Computed values

orthorhombic Rh2PtBi4 [Fdd2, orthorhombic] | DFT (r2SCAN) | average Bader volume of Rh 20.0 Å^3 | average Bader volume of Pt 21.7 Å^3 | average Bader volume of Bi 26.1 Å^3
tetragonal Zr5Ru4Rh [P4/mmm, tetragonal] | DFT (r2SCAN) | average Bader volume of Zr 13.1 Å^3 | average Bader volume of Ru 21.6 Å^3 | average Bader volume of Rh 21.4 Å^3
Pb3EuI8 [R-3m] | r2SCAN+rVV10 | average Bader volume of Pb 26.9 Å^3 | average Bader volume of Eu 21.9 Å^3 | average Bader volume of I 50.6 Å^3
Ruddlesden-Popper Ba2PbO4 | DFT (r2SCAN) | average Bader volume of Ba 24.8 Å^3 | average Bader volume of Pb 13.0 Å^3 | average Bader volume of O 15.4 Å^3
hexagonal Hf3Zr3GaBi2 [P-62m, hexagonal] | DFT (r2SCAN) | average Bader volume of Hf 20.6 Å^3 | average Bader volume of Zr 17.7 Å^3 | average Bader volume of Ga 22.3 Å^3 | average Bader volume of Bi 32.5 Å^3
orthorhombic KTaWO6 [Ima2, orthorhombic] | DFT (r2SCAN) | average Bader volume of K 21.9 Å^3 | average Bader volume of Ta 8.9 Å^3 | average Bader volume of W 9.0 Å^3 | average Bader volume of O 15.3 Å^3
Cu4Al [P21/m] | DFT (r2SCAN) | average Bader volume of Cu 13.1 Å^3 | average Bader volume of Al 7.0 Å^3
monoclinic C5H4AgF3N2O3S [C2/c, monoclinic] | r2SCAN+rVV10 | average Bader volume of F 15.1 Å^3
monoclinic Pt(HF2)F4 [C2/m, monoclinic] | r2SCAN+rVV10 | average Bader volume of Pt 11.2 Å^3 | average Bader volume of H 0.8 Å^3 | average Bader volume of F 14.0 Å^3
monoclinic C13H12O6 [P2_1, monoclinic] | r2SCAN+rVV10 | average Bader volume of C 8.4 Å^3 | average Bader volume of H 5.9 Å^3 | average Bader volume of O 15.0 Å^3
Rb2AgBi [Cmcm] | r2SCAN+rVV10 | average Bader volume of Rb 32.1 Å^3 | average Bader volume of Ag 35.9 Å^3 | average Bader volume of Bi 53.6 Å^3
orthorhombic CsGdMnTe3 [Cmcm, orthorhombic] | r2SCAN+rVV10 | average Bader volume of Cs 39.3 Å^3 | average Bader volume of Gd 18.7 Å^3 | average Bader volume of Mn 16.2 Å^3 | average Bader volume of Te 48.3 Å^3
orthorhombic Sc3RhIn2GaGe2 [Amm2, orthorhombic] | DFT (r2SCAN) | average Bader volume of Sc 12.2 Å^3 | average Bader volume of Rh 22.3 Å^3 | average Bader volume of In 21.1 Å^3 | average Bader volume of Ga 16.6 Å^3 | average Bader volume of Ge 26.3 Å^3
trigonal AlSiTe3 [P-31m, trigonal] | r2SCAN+rVV10 | average Bader volume of Al 8.3 Å^3 | average Bader volume of Si 16.2 Å^3 | average Bader volume of Te 40.4 Å^3
Pd9PtAg2 [P4/mmm] | DFT (r2SCAN) | average Bader volume of Pd 15.2 Å^3 | average Bader volume of Pt 16.9 Å^3 | average Bader volume of Ag 14.9 Å^3
cubic SrCaAgGe [F-43m, cubic] | DFT (r2SCAN) | average Bader volume of Sr 19.4 Å^3 | average Bader volume of Ca 15.3 Å^3 | average Bader volume of Ag 31.9 Å^3 | average Bader volume of Ge 38.5 Å^3
orthorhombic LaAg10Zn2 [Fmmm, orthorhombic] | DFT (r2SCAN) | average Bader volume of La 22.8 Å^3 | average Bader volume of Ag 18.9 Å^3 | average Bader volume of Zn 14.1 Å^3
monoclinic Ti4InSb [C2/m, monoclinic] | DFT (r2SCAN) | average Bader volume of Ti 14.6 Å^3 | average Bader volume of In 24.4 Å^3 | average Bader volume of Sb 27.4 Å^3
Cs2KAlCl6 [Fm-3m] | r2SCAN+rVV10 | average Bader volume of Cs 38.4 Å^3 | average Bader volume of K 18.9 Å^3 | average Bader volume of Al 4.2 Å^3 | average Bader volume of Cl 32.1 Å^3
monoclinic CoP4O11 [P2_1/c, monoclinic] | r2SCAN+U | average Bader volume of Co 9.1 Å^3 | average Bader volume of P 2.9 Å^3 | average Bader volume of O 16.4 Å^3
triclinic YVS4 [P-1, triclinic] | r2SCAN+rVV10 | average Bader volume of Y 14.6 Å^3 | average Bader volume of V 9.5 Å^3 | average Bader volume of S 30.5 Å^3
NaAg5Br8 [I-4] | r2SCAN+rVV10 | average Bader volume of Na 9.4 Å^3 | average Bader volume of Ag 19.0 Å^3 | average Bader volume of Br 30.5 Å^3
La2CoAgN [P4/mmm] | DFT (r2SCAN) | average Bader volume of La 22.4 Å^3 | average Bader volume of Co 17.6 Å^3 | average Bader volume of Ag 28.4 Å^3 | average Bader volume of N 12.7 Å^3
tetragonal Ti2TaNi9 [P4/mmm, tetragonal] | DFT (r2SCAN) | average Bader volume of Ti 8.9 Å^3 | average Bader volume of Ta 12.3 Å^3 | average Bader volume of Ni 12.2 Å^3